{"formula": "PdTeO3", "sg": "P2_1/m, #11", "case": "2D sheet, 2 layers", "xc": "mTASK", "computed band gap [eV]": 1.54}